Calculations on ZrTaTiWC4 in Cm with TPSS (remark: doubtful: it includes the strain energy of another functional's geometry) yield a formation enthalpy of -0.69 eV per atom.
Calculations on Rh2Al3 in P-3m1 with r²SCAN yield a formation enthalpy of -0.89 eV per atom.
Calculations on SrIn8 in I4/mmm with LDA (remark: doubtful: it includes the strain energy of another functional's geometry) yield a formation enthalpy of -0.16 eV per atom.
Calculations on a sheet of SbSe2 in R-3m (1 layer) with LDA yield a formation enthalpy of -0.05 eV per atom.
With r²SCAN, we obtain for Ta4Mo3 in C2/m a formation enthalpy of -0.17 eV per atom.
With AM05, we obtain for Mn3V2PtC2 in Cm (remark: doubtful: it includes the strain energy of another functional's geometry) a formation enthalpy of -0.23 eV per atom.
With HSE, we obtain for Ta4Ir5Zn in P4/mmm (remark: doubtful: it includes the strain energy of another functional's geometry) a formation enthalpy of -0.66 eV per atom.
With PET-OMat-S+D3(BJ) (machine-learned potential), we obtain for CoIrSb2P2 in Pc a formation enthalpy of -0.50 eV per atom.